1. hexagonal LuAl₃C₃ [P6₃/mmc]: r2SCAN+rVV10 formation enthalpy -0.5 eV/atom
2. KNbB2O6 [Pmn21]: r2SCAN meta-GGA formation enthalpy -2.7 eV/atom
3. monoclinic Pb₃SI₃Br [P2₁/m]: HSE06+D3 formation enthalpy -0.7 eV/atom
4. Ba2YNbO6 [Fm-3m]: r2SCAN meta-GGA formation enthalpy -3.4 eV/atom